Compound; Symmetry; Case; measured; Method; Remark; Result
CsNaMoCl6; #149; -; -; LDA+U; -; theoretical electronic band gap 0.0 eV
KNa2SbS2Se2; #42; -; -; PET-OMAD-S+D3(BJ) (machine-learned potential); -; enthalpy of formation -0.9 eV atom⁻¹
BeO; Pm-3n; at 10 GPa; BeO (alpha, hexagonal, P63mc) at ambient pressure: density = 3 g/cm³; r2SCAN; -; "length of lattice vector a 4.570 Å; density 2.611 g cm⁻³; mean nearest-neighbour distance 1.616 Å; shortest bond length from O to its first coordination sphere 1.616 Å; first-shell O bond distance (max.) 1.616 Å; change in cell volume -5.014 %"
W2NbSb; #131; -; -; SCAN; doubtful: it includes the strain energy of another functional's geometry; enthalpy of formation 0.2 eV atom⁻¹